Simulation summary

The (100) surface plane of Nb2AsP [Imm2] (8.4 Å thick film) was studied in optB88-vdW, where its density of states within about 0.2 eV of the Fermi energy equals 0.681 states/eV per atom.
The (10-11) surface plane of SrZn2Sb2 [P-3m1] (10.4 Å thick film) was studied in DFT (PBEsol), where its average nearest-neighbor distance ⟨dNN⟩ equals 2.763 Å, its separation of the film's two opposite outermost atomic planes equals 10.22 Å and its minimum distance between any two atoms equals 2.572 Å.
Within DFT (PBEsol), As substituting for Si (next to 2 Ge, 3 Si, 2 V and 3 W) in VW2Ge3Si3 [Cm] (1 in 9) is found to have a density of states within about 0.4 eV of the Fermi energy of 0.287 states/eV per atom.
MnPdGe [P-62m] was studied in AM05, where its formation energy from the elements equals -0.31 eV atom⁻¹.